We ran r²SCAN on the In-Cu pair (In_Hf–Cu_i) in monoclinic hafnium dioxide (defect charge of +2) (remark: such values missed their lab check) and found that its initial-state O 1s binding-energy shift from the perfect crystal (one atom 3.1 Å from the defect's centre) is 0.41 eV, its initial-state O 1s binding-energy shift from the perfect crystal (one atom 3.3 Å from the defect's centre) is 0.26 eV, its initial-state O 1s binding-energy shift from the perfect crystal (one atom 3.6 Å from the defect's centre) is 0.49 eV, its initial-state O 1s binding-energy shift from the perfect crystal (one atom 4.1 Å from the defect's centre) is 0.53 eV, its initial-state O 1s binding-energy shift from the perfect crystal (one atom 5.4 Å from the defect's centre) is 0.62 eV and its initial-state O 1s binding-energy shift from the perfect crystal (one atom 5.7 Å from the defect's centre) is 0.59 eV.
When F on O's site next to La on Al's site in α-Al2O3 (R-3c) (charge +1) is calculated with r²SCAN (remark: such values missed their lab check), the initial-state O 1s binding-energy shift from the perfect crystal (one atom 2.2 Å from the defect's centre) is 0.12 eV, the initial-state O 1s binding-energy shift from the perfect crystal (one atom 2.3 Å from the defect's centre, the lower in value of 2 sorts there) is 0.03 eV, the initial-state O 1s binding-energy shift from the perfect crystal (mean over 2 atoms 2.3 Å from the defect's centre, the higher in value of 2 sorts there) is 0.11 eV, the initial-state O 1s binding-energy shift from the perfect crystal (one atom 2.6 Å from the defect's centre) is 0.66 eV, the initial-state O 1s binding-energy shift from the perfect crystal (one atom 3.2 Å from the defect's centre) is 0.00 eV and the initial-state O 1s binding-energy shift from the perfect crystal (one atom 3.4 Å from the defect's centre, the 3rd highest in value of 3 sorts there) is 0.34 eV.
When Y replacing Sn (Y_Sn) in tetragonal stannous oxide (defect charge of +1) is calculated with r²SCAN (remark: such values missed their lab check), the initial-state O 1s binding-energy shift from the perfect crystal (mean over 4 atoms 2.2 Å from the defect's centre) is 0.06 eV.
When the Ca-Ta pair (Ca_Zr–Ta_Zr) in monoclinic zirconium oxide (P21/c) (defect charge of -1) is calculated with r²SCAN (remark: such values missed their lab check), the initial-state O 1s binding-energy shift from the perfect crystal (one atom 3.0 Å from the defect's centre, the highest in value of 3 sorts there) is -0.16 eV, the initial-state O 1s binding-energy shift from the perfect crystal (one atom 3.1 Å from the defect's centre) is -0.54 eV, the initial-state O 1s binding-energy shift from the perfect crystal (one atom 3.2 Å from the defect's centre) is 0.19 eV, the initial-state O 1s binding-energy shift from the perfect crystal (one atom 3.6 Å from the defect's centre) is 0.19 eV, the initial-state O 1s binding-energy shift from the perfect crystal (one atom 3.9 Å from the defect's centre) is -0.57 eV and the initial-state O 1s binding-energy shift from the perfect crystal (one atom 4.1 Å from the defect's centre) is -0.03 eV.
We ran r²SCAN on the Al-Cu pair (Al_Si–Cu_i) in α-quartz silicon dioxide (defect charge of 0) (remark: such values missed their lab check) and found that its initial-state O 1s binding-energy shift from the perfect crystal (one atom 1.3 Å from the defect's centre) is -0.17 eV, its initial-state O 1s binding-energy shift from the perfect crystal (one atom 1.4 Å from the defect's centre) is -0.36 eV, its initial-state O 1s binding-energy shift from the perfect crystal (one atom 2.5 Å from the defect's centre) is -1.20 eV, its initial-state Si 2p binding-energy shift from the perfect crystal (one atom 2.7 Å from the defect's centre) is -0.21 eV, its initial-state Si 2p binding-energy shift from the perfect crystal (one atom 2.8 Å from the defect's centre) is -0.16 eV and its initial-state O 1s binding-energy shift from the perfect crystal (one atom 2.8 Å from the defect's centre) is -1.21 eV.
We ran r²SCAN on the Al-H pair (Al_Sc–H_i) in bixbyite scandium(III) oxide (charge state +1, at the Sc site with 6 O neighbors at 2.12 Å) (remark: such values missed their lab check) and found that its initial-state O 1s binding-energy shift from the perfect crystal (one atom 1.1 Å from the defect's centre) is 1.69 eV, its initial-state O 1s binding-energy shift from the perfect crystal (one atom 1.8 Å from the defect's centre) is 0.13 eV, its initial-state O 1s binding-energy shift from the perfect crystal (one atom 2.1 Å from the defect's centre) is 0.09 eV, its initial-state O 1s binding-energy shift from the perfect crystal (one atom 2.4 Å from the defect's centre) is 0.07 eV, its initial-state O 1s binding-energy shift from the perfect crystal (one atom 2.6 Å from the defect's centre) is 0.19 eV and its initial-state O 1s binding-energy shift from the perfect crystal (one atom 2.8 Å from the defect's centre) is 0.51 eV.
When the Ge-Mg pair (Ge_Ga–Mg_Ga) in monoclinic gallia (charge state 0, at two Ga sites coordinated by 4 O at 1.84–1.87 Å and 6 O at 1.94–2.07 Å, respectively) is calculated with r²SCAN (remark: such values missed their lab check), the initial-state O 1s binding-energy shift from the perfect crystal (one atom 3.0 Å from the defect's centre, the highest in value of 3 sorts there) is 0.76 eV, the initial-state O 1s binding-energy shift from the perfect crystal (one atom 3.1 Å from the defect's centre) is 0.51 eV and the initial-state O 1s binding-energy shift from the perfect crystal (one atom 3.7 Å from the defect's centre) is -0.51 eV.
When the Zr-vacancy pair (Zr_Y–v_O) in cubic yttrium(III) oxide (Ia-3) (-1 charge state, on the yttrium site with 6 oxygen neighbors between 2.25 and 2.33 Å) is calculated with r²SCAN (remark: such values missed their lab check; the ground state's spin is unsure), the initial-state O 1s binding-energy shift from the perfect crystal (one atom 2.2 Å from the defect's centre) is 0.09 eV, the initial-state O 1s binding-energy shift from the perfect crystal (one atom 2.3 Å from the defect's centre) is -0.15 eV, the initial-state O 1s binding-energy shift from the perfect crystal (one atom 2.5 Å from the defect's centre) is -0.03 eV, the initial-state O 1s binding-energy shift from the perfect crystal (one atom 2.6 Å from the defect's centre) is 0.07 eV, the initial-state O 1s binding-energy shift from the perfect crystal (one atom 3.1 Å from the defect's centre) is -0.07 eV and the initial-state O 1s binding-energy shift from the perfect crystal (one atom 3.4 Å from the defect's centre) is -0.11 eV.
We ran r²SCAN on F replacing O (F_O) in wurtzite beryllia (P63mc) (defect charge of -1) (remark: such values missed their lab check) and found that its initial-state O 1s binding-energy shift from the perfect crystal (one atom 5.1 Å from the defect's centre) is -1.67 eV.
When Si on La's site next to Zr on La's site in hexagonal La2O3 (P-3m1) (charge +2) is calculated with r²SCAN (remark: such values missed their lab check), the initial-state O 1s binding-energy shift from the perfect crystal (one atom 0.9 Å from the defect's centre) is 0.94 eV, the initial-state O 1s binding-energy shift from the perfect crystal (one atom 2.1 Å from the defect's centre) is 0.46 eV, the initial-state O 1s binding-energy shift from the perfect crystal (mean over 2 atoms 2.6 Å from the defect's centre) is 0.44 eV, the initial-state O 1s binding-energy shift from the perfect crystal (mean over 2 atoms 2.9 Å from the defect's centre, the lower in value of 2 sorts there) is 0.49 eV, the initial-state O 1s binding-energy shift from the perfect crystal (mean over 2 atoms 2.9 Å from the defect's centre, the higher in value of 2 sorts there) is 0.72 eV and the initial-state O 1s binding-energy shift from the perfect crystal (one atom 3.8 Å from the defect's centre) is 0.73 eV.
When the N-Ti pair (N_O–Ti_Hf) in ordered Hf0.5Zr0.5O2 (Pc) (polar orthorhombic phase, alternating Hf/Zr (001) layers, charge state -1, O site coordinated by 2 Hf (2.12–2.24 Å) and 2 Zr (2.15–2.26 Å)) is calculated with r²SCAN (remark: such values missed their lab check), the initial-state O 1s binding-energy shift from the perfect crystal (mean over 2 atoms 2.2 Å from the defect's centre) is -0.12 eV, the initial-state O 1s binding-energy shift from the perfect crystal (one atom 2.3 Å from the defect's centre) is -0.34 eV, the initial-state O 1s binding-energy shift from the perfect crystal (one atom 2.4 Å from the defect's centre) is -0.02 eV, the initial-state O 1s binding-energy shift from the perfect crystal (one atom 2.6 Å from the defect's centre) is -0.18 eV, the initial-state O 1s binding-energy shift from the perfect crystal (one atom 2.9 Å from the defect's centre) is -0.17 eV and the initial-state O 1s binding-energy shift from the perfect crystal (one atom 3.2 Å from the defect's centre) is -0.36 eV.
We ran r²SCAN on Y on Ge's site in α-quartz GeO2 (P3121) (charge -1) (remark: such values missed their lab check) and found that its initial-state O 1s binding-energy shift from the perfect crystal (one atom 3.4 Å from the defect's centre) is -0.70 eV, its initial-state O 1s binding-energy shift from the perfect crystal (one atom 3.5 Å from the defect's centre) is -0.72 eV, its initial-state O 1s binding-energy shift from the perfect crystal (mean over 2 atoms 3.7 Å from the defect's centre) is -0.60 eV and its initial-state O 1s binding-energy shift from the perfect crystal (one atom 4.0 Å from the defect's centre) is -0.44 eV.